Simulation summary

Formula & Symmetry & System & Functional & Remark & Result \\
\hline
Ti4Cu5Ag7 & P-43m & - & MACE-MPA-0 (machine-learned potential) & doubtful: the cell and its end members may not have kept one structure & excess enthalpy over a mechanical mixture of Fm-3m TiCu3 and Fm-3m TiAg3 74.06 meV per atom \\
In4AlP2Sb3 & P1 & neutral H interstitial defect (H_i), periodic cell with 30 atoms & r2SCAN+SOC & - & calculated width of the largest electronic gap close to E_F 0.445 eV; calculated gap between the highest occupied and lowest unoccupied levels 0.000 eV \\
Cs3F2Cl & P-3m1 & (11-20) face, film 11.0 angstroms in thickness & LDA & - & VBM depth below vacuum 5.31 eV \\
YAg7Al5 & C2 & Ga at the Al position (Ga_Al) (next to 6 Ag and 4 Al), sublattice concentration 1/10 & HSE06 & - & electronic DOS in a window of about ±0.4 eV centered on the Fermi energy 0.245 states/eV per atom \\